First-principles data

crystal & space group & system & functional & remark & result \\
\hline
Ag1 Al3 Ti2 & C2/m, #12 & Cu_Ag defect, substituted fraction x = 1/6 & r2SCAN+SOC & - & electronic DOS in a window of about ±0.4 eV centered on the Fermi energy 0.482 states/eV per atom \\
Ge1 Pd3 & I4/mcm, #140 & Cu_Pd defect (13-fold site), substituted fraction x = 1/24 & HSE06 & - & substitution energy E_sub 0.51 eV \\
Zr6GeSb2 & P-62m & (10-10) surface, 6.5 Å film & BEEF-vdW & - & electron work function 3.90 eV \\
chalcopyrite ZnSnAs2 & I-42d & Ca substituting for Zn, 1 in 8 & PBEsol & - & substitution energy E_sub -0.43 eV \\
Al4 Cu1 Ir5 & P4/mmm, #123 & (110)-oriented surface, 4.2-Å-thick slab & LDA & - & electronic DOS in a window of about ±0.2 eV centered on the Fermi energy 0.881 states/eV per atom \\
Cr1 Ga2 Ir1 & Fm-3m, #225 & Rh_Ir defect, substituted fraction x = 1/8 & PBEsol & - & substitution energy E_sub -0.33 eV \\
Mg5Zn3O8 & F222 & - & r²SCAN & - & calculated widest gap in the density of states around EF 3.476 eV; calculated HOMO-LUMO gap 3.476 eV \\
Au3 Sn4 & C2/m, #12 & (100)-oriented surface, 11.3-Å-thick slab & HSE06 & doubtful: it includes the strain energy of another functional's geometry & surface energy γ 0.69 J/m^2 \\
Rb4 S1 Se1 & P4/mmm, #123 & (101)-oriented surface, 4.5-Å-thick slab & PBEsol & - & surface energy γ 0.16 J/m^2 \\
Ti3 W2 Zn1 & P4/mmm, #123 & (110)-oriented surface, 4.5-Å-thick slab & r²SCAN & - & calculated VBM–CBM gap 0.00 eV \\
Al1 Cu2 Ga1 Pd2 Zr2 & P-4m2, #115 & - & LDA & - & electronic DOS in a window of about ±0.4 eV centered on the Fermi energy 0.442 states/eV per atom \\
SrCuCo2F8 & Cmmm & - & r²SCAN & - & lattice parameter a 6.756 angstrom; lattice parameter b 7.201 angstrom; lattice parameter c 6.598 angstrom; crystallographic density Dx 4.356 g/cm³; mean NN distance 2.042 angstrom; minimum atomic pair distance r_min 1.964 angstrom \\
Ta5W4Zn & P4/mmm & (101) surface, 12.7 Å film & HSE06 & - & calculated VBM–CBM gap 0.00 eV \\
As1 Ga2 In1 N2 & P3m1, #156 & V_As^× defect, calculated in a cell of 24 atoms & SCAN & - & electronic DOS in a window of about ±0.4 eV centered on the Fermi energy 0.192 states/eV per atom \\
Nb2 S5 Se1 W1 & Cm, #8 & sheet, 1 monolayer & vdW-DF & - & electronic DOS in a window of about ±0.2 eV centered on the Fermi energy 0.696 states/eV per atom \\
Ag2 Ni1 Zn5 & I4/mmm, #139 & (100)-oriented surface, 4.0-Å-thick slab & r²SCAN & - & electron work function 4.17 eV \\
Bi2 Hg1 & P-3m1, #164 & (10-10)-oriented surface, 11.7-Å-thick slab & HSE06 & doubtful: it includes the strain energy of another functional's geometry & surface energy γ 0.44 J/m^2 \\
Pt2 Sc3 & P-3m1, #164 & (10-10)-oriented surface, 11.8-Å-thick slab & r²SCAN & - & mean NN distance 2.696 angstrom; film thickness (nucleus to nucleus) 10.31 angstrom; minimum atomic pair distance r_min 2.635 angstrom \\
Cu5 Pt7 & C2/m, #12 & - & HSEsol & - & electronic DOS in a window of about ±0.4 eV centered on the Fermi energy 0.581 states/eV per atom \\
Hf1 Mo2 N4 Ti1 & C2/m, #12 & (010)-oriented surface, 5.8-Å-thick slab & r²SCAN & - & mean NN distance 2.014 angstrom; film thickness (nucleus to nucleus) 5.140 angstrom; minimum atomic pair distance r_min 1.933 angstrom \\
Fe4 Sc1 Si2 & P42/mnm, #136 & (001)-oriented surface, 7.4-Å-thick slab & PBEsol & - & electron work function 4.71 eV \\
Ir3 Ti1 & P63/mmc, #194 & substitutional vanadium on the titanium site, substituted fraction x = 1/6 & r2SCAN+SOC & - & substitution energy E_sub 0.70 eV \\
Ga1 Ge1 Nb4 & P4/mcc, #124 & (101)-oriented surface, 8.0-Å-thick slab & HSE06 & doubtful: it includes the strain energy of another functional's geometry & surface energy γ 2.31 J/m^2 \\
B2 C1 Co2 Tm1 & I4/mmm, #139 & (100)-oriented surface, 3.5-Å-thick slab & r²SCAN & - & electronic DOS in a window of about ±0.2 eV centered on the Fermi energy 0.759 states/eV per atom; near-EF spin polarization -65.37 %; largest local magnetic moment (spin contribution) 1.552 μB \\
Cd5 S1 Te4 & Cm, #8 & (010)-oriented surface, 6.8-Å-thick slab & r2SCAN+D4 & - & E_vac − E_VBM 5.59 eV \\
Ba2HoNbO6 & Fm-3m & - & HSE06 & - & total magnetic moment per atom 0.40 μB per atom \\
C2 Mo1 Si1 Ti2 & P3m1, #156 & - & r²SCAN & - & lattice parameter a 3.058 angstrom; lattice parameter c 17.69 angstrom \\
Ca1 Pb2 S2 Sn1 Te2 & P2/m, #10 & - & mBEEF & doubtful: the cell's symmetry or starting geometry may have kept it from a lower structure & ΔEf -0.76 eV/atom \\
Cl4 Sr1 & P-1, #2 & I_Cl defect (site 3 of 4), substituted fraction x = 1/24 & PBEsol0 & - & calculated widest gap in the density of states around EF 4.230 eV; calculated HOMO-LUMO gap 4.230 eV \\
As3 Ca2 Ni4 P1 & C222, #21 & - & r²SCAN & - & electronic DOS in a window of about ±0.4 eV centered on the Fermi energy 0.562 states/eV per atom \\
rhombohedral perovskite LaCuO3 & - & - & HSE06 & - & electronic DOS in a window of about ±0.4 eV centered on the Fermi energy 0.181 states/eV per atom \\
In3 Ir2 & P-3m1, #164 & (0001)-oriented surface, 5.5-Å-thick slab & HISS & - & calculated VBM–CBM gap 0.00 eV \\